Task: estimate the mBEEF result for GaAl$_2$P$_2$N (Imm2, orthorhombic).
Answer: average electron effective mass 0.26 mₑ

Task: estimate the r2SCAN result for Zn$_5$S$_4$Te (I$\bar{4}$m2, tetragonal) (remark: without LO-TO splitting).
Answer: maximum zone-center phonon frequency (no LO-TO splitting) 321 cm^-1